First-principles data

r2SCAN ΔSCF on r2SCAN+rVV10 geometries run on (0001) surface of ruthenium with every fcc hollow occupied by one hydrogen atom, C atom (bonded to 3 H and N) of intact adsorbed MeNH2, areal coverage of 0.99 per square nanometer (remark: its lab check passed, but had no case like this) finished: core-level C 1s binding energy (from the Fermi level, calibrated to one measured line) = 285.91 eV
ωB97M-V//ωB97X-D3(BJ) run on gas-phase dissociative electron attachment e⁻ + As(NEt2)2(OH) → As(NEt2)2 + OH⁻ (remark: not checked against measurements) finished: thermochemical threshold energy at 0 K = 1.93 eV